An O atom (bonded to 2 Si at 1.61 to 1.65 Å with an angle of 135°; 2.6 Å from the defect's centre; 0.6 Å into the Si from the Si/SiO2 interface at the channel's upper face) at interstitial O (charge 0; 1.4 Å into the amorphous SiO2 from the Si/SiO2 interface at the channel's upper face) in a stack of HfO$_2$-on-SiO$_2$ dielectric stack on the (001) surface of silicon was studied in r2SCAN ΔSCF on HSE06 geometries (remark: atoms' shifts narrowly missed their lab check; one small model of the interface; atoms move off their sites), where its O 1s core-level shift (CLS) referenced to the same atom in the defect-free cell equals -0.68 eV. Within a mean-field microkinetic model on r2SCAN+rVV10//rev-vdW-DF2 (worse than guessing on published processes), thermal atomic layer deposition of Mo$_5$Si$_3$ on Si-terminated Mo$_5$Si$_3$(110) using Mo((CH$_3$)$_3$CN)2(N(CH$_3$)$_2$)2 followed by SiH$_3$CH$_3$ (doses: 10 Pa for 2 s then 100 Pa for 10 s, with 5 s purges) (remark: this model missed its lab check; growth from the precursor alone may be false; the model has no sink for the precursor's carbon, so any that stays limits growth; no growth of Mo5Si3, with solid SiC favoured; that may be false, as this functional puts deposition too far uphill; not yet steady) is found to have a net per-cycle Mo growth at 300 °C of 0.017 atoms/nm² and a net per-cycle Si growth at 300 °C of 0.034 atoms/nm². Within r2SCAN meta-GGA, a B–K defect pair (B$_\text{Si}$–K$_\text{i}$) in low quartz (silica) (charge 0, atom: K with 7 O at 2.41 to 3.12 Å, 1 B at 2.81 Å and 2 Si at 2.95 to 2.99 Å, part of the defect) is found to have a net Bader charge on K in the ground state of 0.84 e. Within ωB97M-V/SMD//B3LYP-D4 with 12 explicit outer waters, [Ru(C$_6$H$_4$O$_2$)$_3$]3− in water (octahedral, doublet, ligand bound by 6 phenolic O; ligand, in any protonation state: catecholate) is found to have a net IAO charge on the outer-sphere waters of -0.83 e. A Ga–Ta defect pair (Ga$_\text{Hf}$–Ta$_\text{Hf}$) in HfZrO$_4$ (HZO) in Pc (polar orthorhombic phase, Hf and Zr in alternate (001) planes, charge +1, spin 1/2, about C1 symmetry, nucleus: Ga with 6 O at 1.97 to 2.05 Å, part of the defect, 2.02 Å from the atom with the most spin) was studied in PBEsol on HSE06 geometries (remark: a lower, rearranged state exists; the isotropic part lacks core polarization), where its isotropic hyperfine parameter a(⁶⁹Ga) equals -75.7 MHz and its anisotropic part (A∥ − a$_{iso}$)/2 of the ⁶⁹Ga hyperfine interaction equals 0.61 MHz. Within r2SCAN+rVV10, a surface Pt atom (bonded to 9 Pt, and to C and 2 Co of the adsorbate; 0.2 Å above the adsorbate-free surface's top heavy atom) beside the adsorbed product of the step CCTBA → CO* + C11H10Co2O5* (CCTBA dissociates at its Co-C bond) on bare Pt(111) (coverage 0.94 per nm²) (remark: the program warned about the relaxation's electronic state; the product may have lower forms) is found to have a smallest bonded Pt–Pt distance of 2.71 angstrom, a maximum bond distance r$_{max}$(Pt–Pt) of 2.99 angstrom, a length of the Pt-C bond to the adsorbed species of 2.07 angstrom, a shortest Pt–Co_ads bond distance of 2.52 angstrom and a distance from Pt to its farthest bonded Co neighbour in the adsorbate of 2.78 angstrom. Within PBEsol on r2SCAN geometries, the Zn interstitial (Zn$_\text{i}$) in NbB$_2$ (niobium diboride) in P6/mmm (remark: not checked against measurements; it pushes an atom of B off its site) is found to have a solution energy of Zn relative to bulk Zn of 7.54 eV. Within PBEsol on r2SCAN+rVV10 geometries, a free-standing (110) film of 4 cation layers cut from rutile (P42/mnm) GeO2 (2×1 cell, with 2 HCl taken up on each face per 36 Å² cell) (remark: not checked against measurements; sensitive to the arrangement of H) is found to have a vacuum-level difference ΔE$_{vac}$ between the two sides (absolute value) of 0.01 eV. Gallium on a scandium site at an antiphase domain boundary lying on (111) in Al$_3$Sc (scandium trialuminide) in Pm$\bar{3}$m (with a 1/2[1$\bar{1}$0] translation across the fault, measured from the value at its bulk site) was studied in r2SCAN (VASP) (remark: not checked against measurements; the reference site may not be converged), where its relative energy of the site adjacent to 11 Al and 1 Sc atoms at a distance of 1.2 Å from the middle of the fault equals -0.811 eV, its site energy ΔE for 12-fold Al coordination, 3.5 Å from the central plane of the planar defect equals -0.187 eV, its site energy ΔE for 12-fold Al coordination, 5.9 Å from the central plane of the planar defect equals -0.008 eV and its site energy ΔE for 12-fold Al coordination, 8.3 Å from the central plane of the planar defect equals -0.038 eV. Within optB86b-vdW on r2SCAN geometries, vacancy-assisted vanadium migration in MoC (molybdenum monocarbide) in P$\bar{6}$m2 (substitutional on the Mo site, paired with a Mo vacancy, chemical potentials limited by the elemental phases or spontaneous vacancy formation, competing compounds neglected) (remark: the same calculation in r2SCAN missed its lab check; diffusion in real samples may be far faster) is found to have a Q with thermal equilibrium vacancies (Mo-rich limit) of 8.93 eV and a Q with thermal equilibrium vacancies (C-rich limit) of 8.48 eV. A K-on-Ga substitution (K$_\text{Ga}$) in beta-gallium oxide in C2/m (octahedral Ga position, defect charge -2, N$_{defect}$ = 1 x 10^20 cm^-3, carrier scattering of phonons omitted) was studied in PBEsol (partly with r2SCAN force constants) + T-matrix and Boltzmann transport (remark: the same calculation in r2SCAN missed its lab check on dopants that give free carriers; the defect's scattering is probably a little low), where its defect contribution to the mean phonon scattering rate at 1.5 THz equals 5.9 ns⁻¹, its defect contribution to the mean phonon scattering rate at 2 THz equals 33 ns⁻¹, its defect contribution to the mean phonon scattering rate at 3 THz equals 110 ns⁻¹, its defect contribution to the mean phonon scattering rate at 4 THz equals 100 ns⁻¹ and its defect contribution to the mean phonon scattering rate at 6 THz equals 88 ns⁻¹. a 2-atom In cluster on the β-Si$_3$N$_4$(10$\bar{1}$0) surface terminated by 4.5 NH$_2$ and 4.5 NH per nm² (minimum-energy configuration found, non-reacted with the surface) was studied in HSE06+D3(BJ)//r2SCAN+rVV10 (remark: the same calculation in r2SCAN+rVV10 missed its lab check), where its island binding energy per atom with respect to well-separated adatoms (> 0 if bound) equals 0.30 eV, its binding energy of one atom to the rest of the adsorbed cluster, relative to an isolated adatom (positive if bound) equals 0.60 eV and its average binding energy per atom of the supported cluster, free-atom reference (positive = bound) equals 1.36 eV. Within DFT-LDA, an uncharged 180° domain wall in an SnS-type monolayer of Sn2SSe (Sn and S above, Sn and Se below) (two walls every 10 cells, initial wall centre on a row whose metal sits up) (remark: not checked against measurements; the wall may be at a saddle, and functionals differ widely) is found to have a domain-wall energy per unit length (negative when stripes are favoured) of 9.17 meV/Å, a w$_{DW}$ from the steepest inter-row gradient of 10.4 angstrom and a max. polar off-centering between DWs divided by the monodomain value of 0.90. Within RPBE//rev-vdW-DF2, the reaction Ru(acac)2* → Ru(acac)* + acac* on Al-terminated RuAl(100) precovered with 7.4 Al per nm² (1.61 nm² cell, acac: acetylacetonate) is found to have a transition-state energy relative to the adsorbed reactant of 0.14 eV. Within r2SCAN meta-GGA, a Zn atom (bonded to 4 O; 3.53 Å from the defect) at an O vacancy holding one H (charge +1; as H on metal; the missing O was bonded to 1 In, 1 Ga and 1 Zn; nearest metals Ga at 1.8 Å, Zn at 2.3 Å, In at 2.6 Å, Ga at 3.2 Å and Zn at 3.3 Å) in amorphous In-Ga-Zn oxide (In:Ga:Zn = 1:2:1) (remark: not checked against measurements; a learned potential made the glass; without the cell's charged background, about 0.2 eV higher per unit of positive charge; with the core hole its sign may differ) is found to have a Zn 1s XPS binding energy shift (initial-state approximation) referenced to the mean of all Zn sites in the defect-free film of 0.03 eV and a defect-induced initial-state shift in the Zn 1s binding energy of the same atom of -0.03 eV. Within r2SCAN meta-GGA, the Na interstitial (Na$_\text{i}$) in C-type lanthanum oxide is found to have a Q$_{Bader}$(Na), q = +1 of 0.83 e. Within rev-vdW-DF2 with HSE06 band edges, I on P's site in InAl3P4 in P-43m (an ordered alloy, with the pure elements as reservoirs) (remark: not converged with the cell's size; not checked against measurements) is found to have a formation energy with the Fermi level at midgap of 1.91 eV and a defect charge state q (E$_F$ at midgap) of 2 e. Within r2SCAN ΔSCF on HSE06 geometries, a Si atom (bonded to 1 O at 1.63 Å, 1 C at 1.86 Å and 2 Ge at 2.37 Å; bonded to the added C; 0.4 Å into the Si0.75Ge0.25 from the Si0.75Ge0.25/SiO2 interface at the channel's lower face) at a Si dangling bond (backed by two Ge and one O) with added CH3 (charge 0; 1.1 Å into the amorphous SiO2 from the Si0.75Ge0.25/SiO2 interface at the channel's lower face) in a stack of HfO$_2$/SiO$_2$ on (001) Si$_{0.75}$Ge$_{0.25}$ coherently strained to silicon (remark: atoms' shifts narrowly missed their lab check; one small model of the interface; the alloy is an ordered stand-in; the frozen core made Si's shifts 12% too large in test molecules) is found to have a Si 2p core-level shift (CLS) referenced to the same atom in the defect-free cell of -0.09 eV. a F monomer on bare RuO$_2$(110) was studied in r2SCAN+rVV10 (remark: not checked against measurements; the slab's magnetism may be an artefact), where its adsorption energy relative to the free atom (negative = bound) equals -4.051 eV. Within DD-RSH-CAM, a Si-on-N substitution (Si$_\text{N}$) in Al$_7$BN$_8$ in Cm (ordered alloy structure, 2a position with a local environment of 1 B and 3 Al, site–neighbour distances averaging 1.83 Å) (remark: a charge may not be stable; this method missed its lab check) is found to have a (4+/3+) level relative to the valence band maximum of 2.65 eV and a (4+/3+) level's depth below the conduction band minimum of 3.24 eV. the elementary step O$_3$* → O$_2$* + O* on O-covered Ru(10$\bar{1}$5) with 8.9 preadsorbed O atoms per nm² (in-plane cell area 1.35 nm²) was studied in harmonic transition-state theory on optB88-vdW//rev-vdW-DF2 (remark: the same calculation in rev-vdW-DF2 missed its lab check on clean surfaces' barriers; an adsorbed state may be short-lived; it may split as it lands; the layer rearranges into a higher form than its reference, and a lower one may exist; the search may have missed a lower arrangement of the layer; the barrier may be far too high, as the top wasn't joined to the reactant; no saddle, as the path falls straight to the products), where its decadic logarithm of the forward rate coefficient in s⁻¹ at 200 °C equals 10.5, its decadic logarithm of the forward rate coefficient in s⁻¹ at 300 °C equals 10.9 and its decadic logarithm of the forward rate coefficient in s⁻¹ at 400 °C equals 11.3. Within optB88-vdW//rev-vdW-DF2, the dissociation step *CHCHCCHC → *CHCHCCH + *C on the Al-terminated (100) facet of NiAl (remark: the same calculation in rev-vdW-DF2 missed its lab check) is found to have a transition-state energy relative to the adsorbed reactant of 1.19 eV. F on N's site with added H near the interface of Al2O3 on GaN(0001) (d = 0.4 Å into GaN, interface 1: Ga-polar GaN(0001)/Al$_2$O$_3$) was studied in r2SCAN meta-GGA (remark: one site in one model; not checked against measurements), where its E$_b$ (>0 bound) vs. interstitial H at 5.1 Å in GaN, E$_F$ = E$_{VBM}$(GaN) equals 0.50 eV and its binding energy of H (positive for bound) referenced to the H interstitial 5.1 Å deep in GaN, E$_F$ at midgap of GaN equals 0.83 eV. MoF$_6$ adsorbed on fluorinated anatase TiO$_2$(101), with 5.2 terminal F and 5.2 bridging F per nm² (molecular adsorbate, areal density 0.86 nm⁻²) was studied in RPBE-D3//r2SCAN+rVV10 (remark: not checked against measurements), where its energy of adsorption, negative when adsorption is favorable equals -0.29 eV. the metathesis reaction SiF$_2$(CH$_3$)$_2$ + Al(CH$_3$)$_3$ → SiF(CH$_3$)$_3$ + Al(CH$_3$)$_2$F in the gas phase was studied in ωB97X-D3(BJ), where its length of the first reactant's silicon–fluorine bond undergoing reaction equals 1.60 angstrom, its first-reactant Mayer bond order for the Si–F bond that undergoes reaction equals 1.10, its Hirshfeld partial charge on the Si atom of the first reactant equals 0.52 e, its R_Al–C (reacting bond in reactant 2) equals 1.96 angstrom, its Mayer bond order in reactant 2 of the Al–C bond involved in the reaction equals 1.05 and its aluminum partial charge in reactant 2 (Hirshfeld scheme) equals 0.59 e. Within DD-r2SCAN, a Rh-on-In substitution (Rh$_\text{In}$) in InP (indium phosphide) (net spin moment: 1 μB for charge +1, 2 μB for charge 0) (remark: the spin is unsure; such values missed their lab check) is found to have a vertical transition energy for radiative electron capture, initial charge state +1 of 0.75 eV, a vertical optical transition energy for electron ionization at q = 0 of 1.09 eV, a vertical transition energy for radiative hole capture, initial charge state 0 of 0.39 eV and a vertical optical transition energy for hole ionization at q = +1 of 0.73 eV. a silicon vacancy near the interface of pseudomorphic silicon on Si$_{0.75}$Ge$_{0.25}$(001) (depth 7.6 Å in Si$_{0.75}$Ge$_{0.25}$ from interface 1, site bonded to 1 Ge and 3 Si, E$_F$ at VBM of Si$_{0.75}$Ge$_{0.25}$, relative to Si) was studied in HSE06 hybrid DFT (remark: one site in one model; a broken-symmetry spin state; not checked against measurements), where its defect formation energy E$_f$ for q = 0 equals 3.96 eV. Within r2SCAN molecular dynamics, the recoil ejection of Mo from the surface of molybdenum (110) (clean starting surface, added sulfur coverage 1.2 nm⁻²) (kick along the outward normal to Mo, 10 Mo-Mo and 1 Mo-S bonds to the surface, 1.66 Å below the highest atom, 0.84 nm² cell at 0 K, one trajectory at 7.748 eV recoil) is found to have a Mo kinetic energy perpendicular to the surface at 146.1 fs of 0.76 eV, a Mo kinetic energy perpendicular to the surface at 192.81 fs of 0.42 eV and a Mo kinetic energy perpendicular to the surface at 252.26 fs of 0.26 eV. Within HSE06 hybrid DFT, the Cr interstitial (Cr$_\text{i}$) in rhombohedral yttrium oxyfluoride in R$\bar{3}$m is found to have a r$_{min}$(Cr–O), charge state q = +4 of 1.89 angstrom, a r$_{min}$(Cr–O), charge state q = +3 of 2.04 angstrom, a r$_{min}$(Cr–O), charge state q = +2 of 2.00 angstrom, a r$_{min}$(Cr–O), charge state q = +1 of 2.21 angstrom, a r$_{min}$(Cr–O), charge state q = 0 of 2.21 angstrom and a r$_{min}$(Cr–O), charge state q = -1 of 2.20 angstrom. A Si atom (bonded to 4 O at 1.58 to 1.70 Å; 4.7 Å from the defect's centre; 1.0 Å into the amorphous SiO2 from the interface) at an O vacancy with added 2 H (charge +4; 0.4 Å into the amorphous SiO2 from the interface) in a stack of orthorhombic Hf0.5Zr0.5O2(100) on amorphous SiO2 was studied in HSE06 ΔSCF (remark: atoms' shifts narrowly missed their lab check; one small model of the interface; the alloy is an ordered stand-in; the passivant doesn't stay bonded at the defect; the frozen core made Si's shifts 12% too large in test molecules), where its Si 2p core-level shift (CLS) referenced to the same atom in the defect-free cell equals 1.15 eV. CCCHCC* on Al/Cu-terminated θ-CuAl$_2$(101) was studied in RPBE//rev-vdW-DF2 (remark: the same calculation in rev-vdW-DF2 missed its lab check), where its formation energy relative to CH$_4$(g) and H$_2$(g) equals 10.00 eV. a near-interface V_As plus F for Al$_2$O$_3$ on In-terminated InAs(001) (2.0 Å below interface 1 on the InAs side, top Al$_2$O$_3$/cation-terminated InAs(001) interface) was studied in HISS (remark: one site in one model; shallow levels aren't counted; includes a wider rearrangement of the stack; its depth differs with its charge), where its stable charge state q for E$_F$ anywhere in the InAs band gap equals 2 e.